Relaxed structures from a DFT study of InAs (F-43m); in shear on (111) along [-1-12]

They can include metastable forms, forms that only their symmetry keeps from distorting, and reference structures, such as a clean host or a free molecule. Many lattices were held, and may come from another functional.

The crystal (InAs), relaxed in r2SCAN with its shear strain held at 1.4% and its other strains free:
{"group": "Cm", "cell": {"a": 7.497, "b": 4.312, "c": 4.295, "beta": 124.78}, "sites": [["As", "2a", 0.2503, 0, 0.75], ["In", "2a", 0.4997, 0.5, 0]]}

The crystal (InAs), relaxed in r2SCAN with its shear strain held at 3.5% and its other strains free:
{"group": "Cm", "cell": {"a": 7.514, "b": 4.299, "c": 4.258, "beta": 124.01}, "sites": [["As", "2a", 0.2508, 0, 0.7497], ["In", "2a", 0.4992, 0.5, 0.0003]]}

The crystal (InAs), relaxed in r2SCAN with its shear strain held at 7% and its other strains free:
{"group": "Cm", "cell": {"a": 7.54, "b": 4.28, "c": 4.195, "beta": 122.7}, "sites": [["As", "2a", 0.2516, 0, 0.7492], ["In", "2a", 0.4984, 0.5, 0.0008]]}

The crystal (InAs), relaxed in r2SCAN with its shear strain held at 10.5% and its other strains free:
{"group": "Cm", "cell": {"a": 7.553, "b": 4.262, "c": 4.136, "beta": 121.28}, "sites": [["As", "2a", 0.2523, 0, 0.7481], ["In", "2a", 0.4977, 0.5, 0.0019]]}

The crystal (InAs), relaxed in r2SCAN with its shear strain held at 14% and its other strains free:
{"group": "Cm", "cell": {"a": 7.551, "b": 4.248, "c": 4.079, "beta": 119.73}, "sites": [["As", "2a", 0.2532, 0, 0.7465], ["In", "2a", 0.4968, 0.5, 0.0035]]}

The crystal (InAs), relaxed in r2SCAN with its shear strain held at 17.5% and its other strains free:
{"group": "Cm", "cell": {"a": 7.533, "b": 4.236, "c": 4.028, "beta": 118.05}, "sites": [["As", "2a", 0.2542, 0, 0.7443], ["In", "2a", 0.4958, 0.5, 0.0057]]}

The crystal (InAs), relaxed in r2SCAN with its shear strain held at 21% and its other strains free:
{"group": "Cm", "cell": {"a": 7.501, "b": 4.228, "c": 3.981, "beta": 116.23}, "sites": [["As", "2a", 0.2554, 0, 0.7416], ["In", "2a", 0.4946, 0.5, 0.0084]]}

The crystal (InAs), relaxed in r2SCAN with its shear strain held at 24.5% and its other strains free:
{"group": "Cm", "cell": {"a": 7.461, "b": 4.224, "c": 3.936, "beta": 114.34}, "sites": [["As", "2a", 0.257, 0, 0.7389], ["In", "2a", 0.493, 0.5, 0.0111]]}

The crystal (InAs), relaxed in r2SCAN with its shear strain held at 28% and its other strains free:
{"group": "Cm", "cell": {"a": 7.41, "b": 4.223, "c": 3.896, "beta": 112.36}, "sites": [["As", "2a", 0.2589, 0, 0.7356], ["In", "2a", 0.4911, 0.5, 0.0144]]}

The crystal (InAs), relaxed in r2SCAN with its shear strain held at 35% and its other strains free:
{"group": "Cm", "cell": {"a": 7.332, "b": 4.222, "c": 3.818, "beta": 108.47}, "sites": [["As", "2a", 0.2637, 0, 0.7305], ["In", "2a", 0.4863, 0.5, 0.0195]]}

The crystal (InAs), relaxed in r2SCAN with its shear strain held at 38.5% and its other strains free:
{"group": "Cm", "cell": {"a": 7.3, "b": 4.223, "c": 3.777, "beta": 106.54}, "sites": [["As", "2a", 0.2334, 0.5, 0.2716], ["In", "2a", 0.0166, 0, 0.9784]]}

The crystal (InAs), relaxed in r2SCAN with its shear strain held at 31.5% and its other strains free:
{"group": "Cm", "cell": {"a": 7.373, "b": 4.221, "c": 3.855, "beta": 110.44}, "sites": [["As", "2a", 0.2611, 0, 0.733], ["In", "2a", 0.4889, 0.5, 0.017]]}

The crystal (InAs), relaxed in PBEsol with its shear strain held at 1.4% and its other strains free:
{"group": "Cm", "cell": {"a": 7.467, "b": 4.297, "c": 4.278, "beta": 124.77}, "sites": [["As", "2a", 0.2504, 0, 0.75], ["In", "2a", 0.4996, 0.5, 0]]}

The crystal (InAs), relaxed in PBEsol with its shear strain held at 3.5% and its other strains free:
{"group": "Cm", "cell": {"a": 7.487, "b": 4.282, "c": 4.241, "beta": 124.02}, "sites": [["As", "2a", 0.2508, 0, 0.7497], ["In", "2a", 0.4992, 0.5, 0.0003]]}

The crystal (InAs), relaxed in PBEsol with its shear strain held at 7% and its other strains free:
{"group": "Cm", "cell": {"a": 7.512, "b": 4.263, "c": 4.18, "beta": 122.7}, "sites": [["As", "2a", 0.2516, 0, 0.7492], ["In", "2a", 0.4984, 0.5, 0.0008]]}

The crystal (InAs), relaxed in PBEsol with its shear strain held at 10.5% and its other strains free:
{"group": "Cm", "cell": {"a": 7.524, "b": 4.246, "c": 4.12, "beta": 121.28}, "sites": [["As", "2a", 0.2524, 0, 0.7481], ["In", "2a", 0.4976, 0.5, 0.0019]]}

The crystal (InAs), relaxed in PBEsol with its shear strain held at 14% and its other strains free:
{"group": "Cm", "cell": {"a": 7.519, "b": 4.234, "c": 4.063, "beta": 119.72}, "sites": [["As", "2a", 0.2534, 0, 0.7464], ["In", "2a", 0.4966, 0.5, 0.0036]]}

The crystal (InAs), relaxed in PBEsol with its shear strain held at 17.5% and its other strains free:
{"group": "Cm", "cell": {"a": 7.5, "b": 4.223, "c": 4.01, "beta": 118.04}, "sites": [["As", "2a", 0.2545, 0, 0.7441], ["In", "2a", 0.4955, 0.5, 0.0059]]}

The crystal (InAs), relaxed in PBEsol with its shear strain held at 21% and its other strains free:
{"group": "Cm", "cell": {"a": 7.47, "b": 4.218, "c": 3.959, "beta": 116.27}, "sites": [["As", "2a", 0.256, 0, 0.7416], ["In", "2a", 0.494, 0.5, 0.0084]]}

The crystal (InAs), relaxed in PBEsol with its shear strain held at 24.5% and its other strains free:
{"group": "Cm", "cell": {"a": 7.431, "b": 4.214, "c": 3.911, "beta": 114.4}, "sites": [["As", "2a", 0.2576, 0, 0.7385], ["In", "2a", 0.4924, 0.5, 0.0115]]}

The crystal (InAs), relaxed in PBEsol with its shear strain held at 28% and its other strains free:
{"group": "Cm", "cell": {"a": 7.387, "b": 4.213, "c": 3.866, "beta": 112.49}, "sites": [["As", "2a", 0.2596, 0, 0.7354], ["In", "2a", 0.4904, 0.5, 0.0146]]}

The crystal (InAs), relaxed in PBEsol with its shear strain held at 31.5% and its other strains free:
{"group": "Cm", "cell": {"a": 7.344, "b": 4.214, "c": 3.819, "beta": 110.56}, "sites": [["As", "2a", 0.262, 0, 0.7323], ["In", "2a", 0.488, 0.5, 0.0177]]}

The crystal (InAs), relaxed in PBEsol with its shear strain held at 35% and its other strains free:
{"group": "Cm", "cell": {"a": 7.301, "b": 4.22, "c": 3.762, "beta": 108.66}, "sites": [["As", "2a", 0.235, 0.5, 0.2713], ["In", "2a", 0.015, 0, 0.9787]]}

The crystal (InAs), relaxed in PBEsol with its shear strain held at 33.25% and its other strains free:
{"group": "Cm", "cell": {"a": 7.324, "b": 4.215, "c": 3.794, "beta": 109.6}, "sites": [["As", "2a", 0.2633, 0, 0.7307], ["In", "2a", 0.4867, 0.5, 0.0193]]}

The crystal (InAs), relaxed in PBEsol with its shear strain held at 30% and its other strains free:
{"group": "Cm", "cell": {"a": 7.362, "b": 4.213, "c": 3.839, "beta": 111.38}, "sites": [["As", "2a", 0.2609, 0, 0.7337], ["In", "2a", 0.4891, 0.5, 0.0163]]}

The crystal (InAs), relaxed in RPBE with its shear strain held at 1.4% and its other strains free:
{"group": "Cm", "cell": {"a": 7.673, "b": 4.416, "c": 4.396, "beta": 124.77}, "sites": [["As", "2a", 0.2504, 0, 0.75], ["In", "2a", 0.4996, 0.5, 0]]}

The crystal (InAs), relaxed in RPBE with its shear strain held at 3.5% and its other strains free:
{"group": "Cm", "cell": {"a": 7.692, "b": 4.403, "c": 4.358, "beta": 124.01}, "sites": [["As", "2a", 0.2507, 0, 0.7498], ["In", "2a", 0.4993, 0.5, 0.0002]]}

The crystal (InAs), relaxed in RPBE with its shear strain held at 7% and its other strains free:
{"group": "Cm", "cell": {"a": 7.716, "b": 4.385, "c": 4.295, "beta": 122.68}, "sites": [["As", "2a", 0.2515, 0, 0.7493], ["In", "2a", 0.4985, 0.5, 0.0007]]}

The crystal (InAs), relaxed in RPBE with its shear strain held at 10.5% and its other strains free:
{"group": "Cm", "cell": {"a": 7.726, "b": 4.369, "c": 4.234, "beta": 121.24}, "sites": [["As", "2a", 0.2523, 0, 0.7483], ["In", "2a", 0.4977, 0.5, 0.0017]]}

The crystal (InAs), relaxed in RPBE with its shear strain held at 14% and its other strains free:
{"group": "Cm", "cell": {"a": 7.724, "b": 4.355, "c": 4.177, "beta": 119.69}, "sites": [["As", "2a", 0.2531, 0, 0.7469], ["In", "2a", 0.4969, 0.5, 0.0031]]}

The crystal (InAs), relaxed in RPBE with its shear strain held at 17.5% and its other strains free:
{"group": "Cm", "cell": {"a": 7.71, "b": 4.345, "c": 4.124, "beta": 118.03}, "sites": [["As", "2a", 0.2541, 0, 0.7451], ["In", "2a", 0.4959, 0.5, 0.0049]]}

The crystal (InAs), relaxed in RPBE with its shear strain held at 21% and its other strains free:
{"group": "Cm", "cell": {"a": 7.679, "b": 4.34, "c": 4.076, "beta": 116.23}, "sites": [["As", "2a", 0.2554, 0, 0.7429], ["In", "2a", 0.4946, 0.5, 0.0071]]}

The crystal (InAs), relaxed in RPBE with its shear strain held at 24.5% and its other strains free:
{"group": "Cm", "cell": {"a": 7.639, "b": 4.34, "c": 4.03, "beta": 114.35}, "sites": [["As", "2a", 0.2572, 0, 0.7405], ["In", "2a", 0.4928, 0.5, 0.0095]]}

The crystal (InAs), relaxed in RPBE with its shear strain held at 28% and its other strains free:
{"group": "Cm", "cell": {"a": 7.6, "b": 4.337, "c": 3.988, "beta": 112.44}, "sites": [["As", "2a", 0.2591, 0, 0.738], ["In", "2a", 0.4909, 0.5, 0.012]]}

The crystal (InAs), relaxed in RPBE with its shear strain held at 35% and its other strains free:
{"group": "Cm", "cell": {"a": 7.523, "b": 4.347, "c": 3.908, "beta": 108.56}, "sites": [["As", "2a", 0.2357, 0.5, 0.2654], ["In", "2a", 0.0143, 0, 0.9846]]}

The crystal (InAs), relaxed in RPBE with its shear strain held at 31.5% and its other strains free:
{"group": "Cm", "cell": {"a": 7.562, "b": 4.339, "c": 3.945, "beta": 110.52}, "sites": [["As", "2a", 0.2615, 0, 0.7361], ["In", "2a", 0.4885, 0.5, 0.0139]]}
